crystal  space group  case  theory  remark  result
ruthenium monosilicide (RuSi)  Pm-3m  in shear on (123) along [-1-11], other stresses relaxed  r2SCAN  not checked against measurements; in r2SCAN an instability sets in before the peak  engineering shear strain at peak shear stress 21 %
SiH₃Cl* dissociation into SiH₃* and Cl* on Si-terminated CoSi₂(111) with 5.4 preadsorbed Co atoms per nm²  -  1.12 nm² cell  rev-vdW-DF2  the barrier may be too low, as DFT didn't follow the whole path  silicon-chlorine distance in the activated complex (bond being broken) 3.26 Å; magnitude of the imaginary frequency at the transition state in the rigid-slab approximation 64 1/cm; net Bader charge on the adsorbate in the activated complex -0.35 e; ZPE correction to Ea,fwd 0.02 eV
nitrogen substituting for silicon with added hydrogen close to the interface between HfO₂ and Si(001)  -  2.1 Å into the Si from interface 1, the upper (001) face of Si against HfO2  r2SCAN  one site in one model; includes a wider rearrangement of the stack; not checked against measurements  energy required to move the bound H to an interstitial site 7.9 Å into the Si when the Fermi level lies at mid-gap of Si 2.21 eV; H binding energy referenced to an interstitial site 7.9 Å inside the Si (Fermi energy at the CBM of Si, positive if favorable) 1.97 eV
adsorbate-free Mo (110) facet  -  C atom (in CH3; bonded to 3 H, and to 3 Mo of the surface) of reacted ZnMe2 (split into CH3Zn (on Mo) and CH3 (on Mo)), coverage 0.89 per nm²  r2SCAN ΔSCF on r2SCAN+rVV10 geometries  not checked against measurements; other products may be lower  ΔBE(C 1s) + Φ(adsorbate-free surface), relative to C coordinated to 3 H and one Zn in gaseous ZnMe2 -0.75 eV; initial-state part of the C 1s shift (relative to C bonded to 3 H and Zn in gaseous ZnMe2, after adding the adsorbate-free surface's work function) 2.34 eV; final-state (screening) part of the C 1s shift (relative to C bonded to 3 H and Zn in gaseous ZnMe2, after adding the adsorbate-free surface's work function) -3.09 eV
zirconium carbide (ZrC)  Fm-3m  F interstitial (Fᵢ), another low site, F takes a site of C and pushes that atom out, F next to 6 Zr and 1 C, host C displaced off the lattice sites, 0.21 Å from the nearest ideal C site  r2SCAN+rVV10 on rescaled r2SCAN geometries  not checked against measurements  energy above the r2SCAN ground-state configuration (F coordinated by 6 Zr and 1 C, host C displaced from its lattice position, ZPE not included) 0.17 eV
AlInP₂  P-4m2  Sn incorporated on the P sublattice (Sn_P)  DD-RSH-CAM  -  d_min(Sn–Al), q = +2 2.63 Å; distance of the Sn atom from the lattice site, charge +2 0.31 Å; d_min(Sn–Al), q = +1 2.60 Å; distance of the Sn atom from the lattice site, charge +1 0.26 Å; d_min(Sn–Al), q = 0 2.58 Å; distance of the Sn atom from the lattice site, charge 0 0.13 Å
hydroxyl-covered m-HfO₂(-111) with terminal OH at 2.3/nm², bridging OH at 2.3/nm² and H₂O at 2.3/nm²  -  Si atom (in SiH3; bonded to 3 H, and to O of the surface) of the adsorbed product of the step O-H* + SiH3(NiPr2) → O-SiH3* + HNiPr2, coverage 0.76 per nm²  r2SCAN on r2SCAN+rVV10 geometries  the product may have lower forms  ground-state QTAIM charge of Si 2.79 e; net Bader charge of the core-ionized silicon atom, core-hole charge included 2.23 e; core-hole-induced increase in the adsorbate's Bader electron count (overestimates CT) 0.35
tungsten disulfide (WS₂)  -  primary W recoil, 2H polytype, bonded to 6 S, 150-atom cell at 0 K, at r2SCAN+rVV10's lattice, kicked along [-1 0.73 0.27 -0.02], 55° from pointing at a bonded neighbour, on a line that passes 0.8 Å from the W atom 3.1 Å ahead  r2SCAN molecular dynamics  not checked against measurements; from the kinematics of one head-on collision with a free atom  kinematic threshold energy Eth of incident H ions for any lasting lattice damage 2260 eV; kinematic threshold energy Eth of incident He ions for any lasting lattice damage 589 eV; kinematic threshold energy Eth of incident B ions for any lasting lattice damage 234 eV; kinematic threshold energy Eth of incident F ions for any lasting lattice damage 145 eV; kinematic threshold energy Eth of incident Ar ions for any lasting lattice damage 83.7 eV; kinematic threshold energy Eth of incident As ions for any lasting lattice damage 59.7 eV
polar Pca2_1 Hf₀.₅Zr₀.₅O₂(111) slab between the (0001) faces of two ruthenium electrodes shorted together  -  6 cation planes thick, ordered alloy, hcp Ru strained to fit the film, abrupt single-domain model, polarization counted from cubic fluorite, with Al in place of the metal of the electrode's first plane at its top interface, polarized away from the top interface, at the interface that the polarization points away from  r2SCAN+rVV10  not checked against measurements  area-normalised count of contacts from film zirconium to electrode aluminum 13.3 per nm²; min. contact length (film Zr to electrode Al) 3.06 Å; average Zr–Al contact length (Zr in the film, Al in the electrode) 3.28 Å
gaseous Ti(NEt2)  -  name: (diethylamido)titanium  binary-encounter-Bethe (BEB) theory on G0W0 levels//ωB97X-D3(BJ)  not checked against measurements; a ground state's spin is unsure  total EI cross section (50 eV) 19.8 Å²; total EI cross section (70 eV) 20.4 Å²; total EI cross section (100 eV) 19.6 Å²; total EI cross section (200 eV) 15.4 Å²; total EI cross section (500 eV) 9.00 Å²; total EI cross section (1000 eV) 5.45 Å²
amorphous SiO₂ with 4.1 OH/nm²  -  band of the bend of CH bonded to two C and Ru (mixed with the C-C stretch of CH bonded to two C and Ru; the 2nd highest in wavenumber of 4 such; 2 modes per cell) at the reacting site before the step O-H* + O-Ru(C5H5)* → (O)2Ru* + CpH (earlier: RuCp2 binds at O-H and loses Cp as CpH), 1.5 nm² cell  PBEsol  such values missed their lab check in r2SCAN+rVV10; one small patch, and a learned potential made the glass  intensity-weighted band centre (harmonic) 1024 1/cm
sinoite (disilicon dinitride oxide)  -  complex of Al incorporated on the Si sublattice and antisite O on the N sublattice (Al_Si–O_N), charge +1, spin 1/2, about C1 symmetry, nucleus: N with 2 Si at 1.76 to 1.78 Å and 1 Al at 1.90 Å, with the most spin  HSE06  -  ¹⁴N isotropic hyperfine coupling constant 24.6 MHz; ¹⁴N anisotropic hyperfine constant b (A∥ = a + 2b) 36.0 MHz; e²Qq/h (¹⁴N) 4.35 MHz; η_EFG 0.35; Voronoi spin population of the atom 0.757 electrons; s-projected spin magnetization within the atom's PAW sphere 0.018 electrons
decomposition of adsorbed CoH(PF₃)₄ to adsorbed CoH(PF₃)₃ and PF₃ over Co/Si-terminated CoSi(100) with 15.4 preadsorbed silicon atoms per square nanometer  -  1.56 nm² cell  rev-vdW-DF2  this method missed its lab check on clean surfaces' barriers; the layer is metastable; a lower path, on which other bonds change too, may exist; it binds differently on the clean surface; the clean surface's cell may differ in width; the clean surface's value is doubtful  transition-state energy relative to that on the clean surface, both referenced to the gas phase 1.09 eV
zinc-blende SiGe  F-43m  interstitial Mn, an ordered alloy, charge +1, spin 2, about C3v symmetry, nucleus: Si with 4 Ge at 2.39 to 2.46 Å and 1 Mn at 2.52 Å, 2.52 Å from the atom with the most spin, mean of 3 alike  r2SCAN on HSE06 geometries  the isotropic part lacks core polarization  A_iso(²⁹Si) 3.47 MHz; anisotropic ²⁹Si hyperfine constant b (A∥ = a + 2b) 1.17 MHz
Ru(0001)-(1×1)-H with H in all fcc hollows  -  C atom (in a molecule with no bond to the surface; bonded to 3 H and O; 3.7 Å above the adsorbate-free surface's top heavy atom; one of 3 alike) of intact adsorbed Hf(OMe)4, coverage 0.99 per nm²  PBEsol ΔSCF on r2SCAN+rVV10 geometries  its lab check passed, but had no case like this; the hole is probably overscreened in this small cell  C 1s BE (vs. EF, one-point calibration to experiment) 285.87 eV
clean β-Ga₂O₃(010) slab  -  Cl atom (in Cl3Hf; bonded to Hf, and to Ga of the surface; one of 2 alike) of reacted HfCl4 (split into Cl3Hf (on Ga and O) and Cl (on Ga)), coverage 0.73 per nm²  r2SCAN ΔSCF on r2SCAN+rVV10 geometries  not checked against measurements; the surface is metastable, as it has a lower form; other products may be lower  Cl 2p3/2 core-electron binding energy shift (ΔCEBE) relative to Cl bound to Hf in an isolated HfCl₄ molecule -1.42 eV; Cl 2p3/2 BE shift, initial-state part (reference: Cl bonded to Hf in gas-phase HfCl₄) -0.21 eV; Cl 2p3/2 BE shift due to final-state effects, referenced to Cl bound to Hf in HfCl₄ vapor -1.21 eV
CFCCHC(CF₂)O* dissociating to CF₂CCHCCF* + O* on Al/Cu-terminated θ-CuAl₂(101)  -  -  harmonic transition-state theory on optB88-vdW//rev-vdW-DF2  the same calculation in rev-vdW-DF2 missed its lab check on barriers  log10 of the reverse reaction rate per site in s⁻¹ at unit coverages and 300 °C -3.7
antiferrodistortive strontium titanate  -  Os incorporated on the Ti sublattice (Os_Ti), charge +1, spin 3/2, about C1 symmetry, nucleus: Ti with 6 O at 1.87 to 2.04 Å, 3.93 Å from the atom with the most spin, mean of 3 alike  r2SCAN on HSE06 geometries  some of the distortion may be the host's own  Voronoi spin population of the atom 0.017 electrons
platinum dialuminide (PtAl₂)  Fm-3m  Cd diffusion by exchange with a vacancy, on Al's site, paired with a vacancy of Al  PBEsol on r2SCAN geometries  the same calculation in r2SCAN missed its lab check  Q at fixed vacancy concentration 0.79 eV
wurtzite aluminum nitride  P6₃mc  complex of Ca incorporated on the Al sublattice and Ge incorporated on the Al sublattice (Ca_Al–Ge_Al), charge +1, spin 1/2, about C1 symmetry, nucleus: Ge with 4 N at 1.81 to 1.88 Å, part of the defect, 5.25 Å from the atom with the most spin  DD-PBE0 on HSE06 geometries  -  nuclear quadrupole coupling constant CQ of ⁷³Ge 19.1 MHz; Voronoi spin population of the atom 0.000 electrons
cubic yttrium oxide  Ia-3  Cl incorporated on the O sublattice (Cl_O), charge -1, spin 1, about C1 symmetry, nucleus: Y with 6 O at 2.23 to 2.38 Å, 3.47 Å from the atom with the most spin  DD-PBE0 on HSE06 geometries  hardly checked against measurements for such a metal; the orbital term is left out, and may be large; the isotropic part lacks core polarization  ⁸⁹Y Fermi contact coupling a_iso -8.68 MHz; A_dip(⁸⁹Y) (A∥ = A_iso + 2A_dip) -1.27 MHz
amorphous InGaZnO₄ with 6.9 OH/nm²  -  band of the O-H stretch of OH bonded to Ga and In (one mode per cell) at the reacting site before the step O-H* + SiH3(NiPr2) → O-SiH3* + HNiPr2, 1.2 nm² cell  PBEsol  one small patch, and a learned potential made the glass  average length of the stretching bonds 0.975 Å
amorphous In-Zn oxide (In:Zn = 2:1)  -  In atom (with a share of the trapped electrons; neighbours O at 2.11, 2.22, 2.35 and 2.47 Å; nearest metal In at 2.85 Å; 1.99 Å from the defect) at an O vacancy holding one H (charge -1; as H on metal; the missing O was bonded to 3 In; nearest metals In at 1.9 Å, In at 2.0 Å, In at 2.7 Å, Zn at 3.0 Å and Zn at 3.1 Å)  r2SCAN  not checked against measurements; a learned potential made the glass; it may ionize in a larger cell; metals trap two of the electrons, and in HSE06 such forms are almost never as stable as charge +1; without the cell's charged background, about 0.2 eV higher per unit of positive charge; with the core hole its sign may differ  ΔEB(In 1s, initial state) with respect to the pristine-film In average 0.54 eV; defect-induced initial-state shift in the In 1s binding energy of the same atom 0.23 eV
amorphous 4:1:1 indium-gallium-zinc oxide  -  In atom (neighbours O at 2.03, 2.08, 2.08 and 2.08 Å; nearest metal Zn at 3.02 Å; 2.51 Å from the defect) at an O vacancy with one H 4.0 Å away (charge 0; as H on metal; the missing O was bonded to 3 In and 1 Ga; the metals nearest to the vacant site are In at 1.8 Å, In at 1.9 Å, In at 2.5 Å, In at 3.3 Å and In at 3.4 Å)  r2SCAN  not checked against measurements; a learned potential made the glass; it may ionize in a larger cell; this method's Ga and In couplings were 30 to 70% too small in two measured radicals; the isotropic part lacks core polarization; this form is never the stable one in HSE06  ¹¹⁵In isotropic hyperfine coupling constant 55.4 MHz; ¹¹⁵In hyperfine coupling tensor principal component (smallest in magnitude) 53.7 MHz; principal ¹¹⁵In hyperfine coupling constant of intermediate magnitude 54.9 MHz; principal value of A(¹¹⁵In) with the largest magnitude 57.6 MHz
aqueous W-O scission with H₂PO₄⁻ as the etching species (WO₂(OH)-OWO₂OH cluster for WO₃)  -  3 further explicit waters, etchant at 1 mol/L, a path on which the metal first binds the new group  LC-ωPBE-D3(BJ)/SMD//B3LYP-D4  this method missed its lab check; the change with temperature is unreliable; the metal has fewer neighbors than in many solids, so may react far more easily than its film; the metal may hold too few waters; ωB97M-V's barriers on metals are below measured ones; forms with a further bridge, which can be much lower, were left out  log10 k (Eyring, per bond, k in s⁻¹, 80 °C, 1 M etchant) 6.8; log10 k (Eyring, per bond, k in s⁻¹, 160 °C, 1 M etchant) 8.1
Ge-substituted BAs (F-43m, B-site dopant fraction 3.12%, dopant concentration 1.1×10²¹ cm⁻³)  -  periodic array of neutral dopants, at the undoped r2SCAN lattice, no spin-orbit coupling  LAK on r2SCAN geometries  not checked against measurements  change in energy on doping of the lowest level arising from the conduction band edge splitting -0.121 eV; Bloch spectral weight of the lowest-lying level of the split CB edge 89 %; shift with doping of the next-to-lowest level of the split conduction band minimum (CBM) -0.065 eV; Bloch spectral weight of the next-to-lowest level of the split CB edge 8 %
SrTiO₃ in the perovskite structure with 4 Na and 4 Ta substituting for Sr and Ti, respectively, per 8 f.u.  -  one quasi-random cell, stress-free, space group P1, pseudocubic axes a ≤ b ≤ c  LDA  not checked against measurements  lattice parameter a 3.846 Å; lattice constant b 3.868 Å; unit-cell edge length c 3.893 Å; formula unit volume Vfu 57.90 Å3
single Ag adatom at a densely packed step edge of Pt(100)  -  -  transition-state theory on r2SCAN+rVV10  this method missed its lab check on barriers; the program warned about an electronic state  hop-over (roll-over) step-descent rate per path at 25 °C 16 s⁻¹; hop-over (roll-over) step-descent rate per path at 100 °C 2800 s⁻¹; hop-over (roll-over) step-descent rate per path at 250 °C 1e+06 s⁻¹; hop-over (roll-over) step-descent rate per path at 400 °C 2.7e+07 s⁻¹
the gas-phase oxidative addition Ir(Me-amd)(CO) + CH3CH2I → Ir(Me-amd)(C2H5)I(CO)  -  Me-amd: N,N'-dimethylacetamidinate  PBE0-D3(BJ)//ωB97X-D3(BJ)  the same calculation in ωB97M-V missed its lab check on transition metals' reaction enthalpies  reaction enthalpy ΔHr (298 K) -246.9 kJ mol⁻¹
HfN  Fm-3m  free-standing 1.05 nm diameter [110] nanowire, 24 atoms per repeat, as Hf12N12  r2SCAN  magnetic here, unlike the bulk, perhaps spuriously  mean change in bond length after relaxation, relative to the as-cut structure -1.6 %; max. NW cross-sectional width (nucleus to nucleus) 9.6 Å
In/NiSi(010) (single adatom, clean surface, Pnma setting with b shortest)  -  -  r2SCAN+rVV10  this method missed its lab check on barriers; probably depends on the cell's size; the thin slab distorts; the surface is metastable, as it has a lower form  Ea for hopping along the fast-diffusion direction 0.489 eV; hopping diffusion barrier along the second easiest direction 0.784 eV
reaction Ni(tmeda)(C2H5)Cl* → Ni(tmeda)Cl* + C2H5* on Al-terminated Ni2Al3(10-11)  -  tmeda: tetramethylethylenediamine  harmonic transition-state theory on r2SCAN+rVV10//rev-vdW-DF2  the same calculation in rev-vdW-DF2 missed its lab check on barriers; a bond is so stretched that an adsorbate may be little more than its pieces; a pose with a barely broken bond is lower  log10(k1/s⁻¹), forward step, T = 200 °C 8.9; log10(k1/s⁻¹), forward step, T = 300 °C 9.6; log10(k1/s⁻¹), forward step, T = 400 °C 10.1